LDA predicts that CaRbSbI6 (space group P312) (remark: doubtful: it relaxed to a cell whose proportions differ from the given one's by over 8%) has an electron band mass of 0.70 m_0.
r²SCAN predicts that Ir2SnPb7 (space group Cm) (+1.5% biaxial strain in the (001) plane, other dimensions held) has an average nearest-neighbor distance of 2.856 Å, a d_min(Sn–first shell) of 2.726 Å and a distance from Sn to its farthest first-shell neighbor of 2.726 Å.
SevenNet-0 (machine-learned potential) gives CeZnIn intermetallic (space group P63/mmc) (+2.25% equibiaxial strain in (11-20), other strain components zero) a total energy per atom referenced to zero strain of 7.448 meV atom⁻¹ and an average in-plane stress (tensile positive) of 2.161 GPa.
MACE-MPA-0 (machine-learned potential) gives ErCr2Ga2 intermetallic (space group I4/mmm) an atomic volume of 17.6 Å³/atom.